CaGa2Sn (Pnma, orthorhombic), (001)-oriented surface, 11.3 Å film | r²SCAN (remark: doubtful) | density of states within about 0.2 eV of the Fermi level 0.379 states/eV per atom
Ag3Cu2 (P4/nmm, tetragonal), (101)-oriented surface, 8.4 Å film | r²SCAN | density of states within about 0.2 eV of the Fermi level 0.309 states/eV per atom
UBi2 (P4/nmm, tetragonal) | LDA (remark: not the ground state) | density of states within about 0.2 eV of the Fermi level 3.303 states/eV per atom | spin polarisation near the Fermi level 85.30 % | largest spin moment on one atom 1.903 μB [expt.: ordered moment = 2.1 μB (Cu2Sb type, for U, neutron diffraction)]
PdAgZn2 (Fm-3m, cubic) | r2SCAN+D3(BJ) | density of states within about 0.2 eV of the Fermi level 0.285 states/eV per atom | mean Fermi velocity 12.35 10⁵ m/s
Sr2RhGa (R3m, rhombohedral), (11-20)-oriented surface, 8.6 Å film | r2SCAN+D3(BJ) (remark: doubtful) | density of states within about 0.2 eV of the Fermi level 0.593 states/eV per atom
V2Ru (P-3m1, trigonal) | HSE | density of states within about 0.2 eV of the Fermi level 0.306 states/eV per atom
IrSn4 (P4/nbm, tetragonal) | GGA-PBEsol | density of states within about 0.2 eV of the Fermi level 0.341 states/eV per atom
Ag5In2Sn2 (P-1, triclinic), (010)-oriented surface, 20.3 Å film | GGA-PBEsol | density of states within about 0.2 eV of the Fermi level 0.338 states/eV per atom
PtHg (P4/mmm, tetragonal), (110)-oriented surface, 12.6 Å film | r2SCAN+rVV10 (remark: doubtful) | density of states within about 0.2 eV of the Fermi level 0.339 states/eV per atom
LaY4P5 (Immm, orthorhombic), (100)-oriented surface, 8.0 Å film | LDA | density of states within about 0.2 eV of the Fermi level 0.134 states/eV per atom
U2SbN2 (P-3m1, trigonal) | LDA | density of states within about 0.2 eV of the Fermi level 1.938 states/eV per atom | spin polarisation near the Fermi level 59.76 % | largest spin moment on one atom 1.008 μB
ZrAu2Al2, (100) film, about 8 Å thick, with In for the outermost Al | GGA-PBEsol (remark: doubtful: the cells may differ in a second way, such as a distortion that only some of them made, so their differences needn't come from the stated change) | density of states within about 0.2 eV of the Fermi level 0.555 states/eV per atom
Mg4Pt5Al (P4/mmm, tetragonal), (101)-oriented surface, 8.6 Å film | HSE | density of states within about 0.2 eV of the Fermi level 0.240 states/eV per atom
Sc5Ag4Al (P4/mmm, tetragonal), (110)-oriented surface, 4.8 Å film | r²SCAN | density of states within about 0.2 eV of the Fermi level 1.133 states/eV per atom
V4W5 (C2/m, monoclinic) | optB88-vdW | density of states within about 0.2 eV of the Fermi level 0.664 states/eV per atom
ZrTa2NbN4 (P-6m2), (11-20) surface, 4.5 Å film | r²SCAN | density of states within about 0.2 eV of the Fermi level 0.650 states/eV per atom
Zr2Ni2Ag (P4/mbm), (101) surface, 8.9 Å film | r2SCAN+rVV10 | density of states within about 0.2 eV of the Fermi level 0.827 states/eV per atom
MgLaZn2In (I-4m2, tetragonal) | HSE | density of states within about 0.2 eV of the Fermi level 0.459 states/eV per atom
WMoPt4 (P4/mmm, tetragonal), (110)-oriented surface, 5.8 Å film | r2SCAN+SOC | density of states within about 0.2 eV of the Fermi level 0.892 states/eV per atom
ZrCuGeAs (P4/nmm, tetragonal) | optPBE-vdW | density of states within about 0.2 eV of the Fermi level 0.159 states/eV per atom
MnFeAl (P4/nmm, tetragonal), (100)-oriented surface, 11.2 Å film | GGA-PBEsol | density of states within about 0.2 eV of the Fermi level 0.849 states/eV per atom | spin polarisation near the Fermi level 9.59 % | largest spin moment on one atom 3.186 μB
UNi2In (Fm-3m, cubic) | HSE | density of states within about 0.2 eV of the Fermi level 0.963 states/eV per atom | mean Fermi velocity 2.342 10⁵ m/s
Co2PtNi2, slab cut parallel to the (10-11) plane, about 9 Å thick (on the ordered crystal's own axes) | PBEsol+SOC | density of states within about 0.2 eV of the Fermi level 1.337 states/eV per atom | largest spin moment on one atom 1.926 μB | largest orbital moment on one atom, in size 0.096 μB
ZrW2MoN2 (P4mm, tetragonal), (110)-oriented surface, 6.4 Å film | GGA-PBEsol | density of states within about 0.2 eV of the Fermi level 0.728 states/eV per atom
La3In2Ga2 (C2/m, monoclinic) | optB88-vdW | density of states within about 0.2 eV of the Fermi level 0.804 states/eV per atom
V2Pt3 (I4/mmm), (110) surface, 5.7 Å film | GGA-PBEsol | density of states within about 0.2 eV of the Fermi level 1.125 states/eV per atom
ScGeTe (P4/nmm, tetragonal) | r2SCAN+SOC | density of states within about 0.2 eV of the Fermi level 0.449 states/eV per atom
La3Pt2Cu4 (C2/m, monoclinic), (110)-oriented surface, 7.9 Å film | WC | density of states within about 0.2 eV of the Fermi level 0.623 states/eV per atom
Pb8Te, slab cut parallel to the (001) plane, about 10 Å thick, with Sn for the outermost Pb | SG4 | density of states within about 0.2 eV of the Fermi level 0.520 states/eV per atom
Y6FeSn2 (P-62m, hexagonal), (10-10)-oriented surface, 13.9 Å film | vdW-DF2 | density of states within about 0.2 eV of the Fermi level 1.004 states/eV per atom | spin polarisation near the Fermi level -0.81 % | largest spin moment on one atom 1.407 μB
CaNiSi2 (Cmcm, orthorhombic), (001)-oriented surface, 5.8 Å film | r²SCAN (remark: doubtful) | density of states within about 0.2 eV of the Fermi level 0.603 states/eV per atom
CaCuSb (P63/mmc) | r2SCAN+SOC | density of states within about 0.2 eV of the Fermi level 0.158 states/eV per atom